First-principles data

| Compound | Space group | Case | Method | Cell volume per atom [Å³ per atom] |
|---|---|---|---|---|
| CsRb3K2As2 | P3m1 | +2% uniaxial strain along [0001] | DFT-r2SCAN | 42.2 |
| RbBr2 | C2/m | - | PET-OMat-S+D3(BJ) (machine-learned potential) | 40.8 |